{"formula": "TiTaC2", "sg": "Pmmn", "case": "+1.5% shear strain between [001] and [100]", "xc": "PET-MAD-S 1.6 (machine-learned potential)", "lowest optical phonon at the zone centre (negative if imaginary) [cm⁻¹]": 105.2}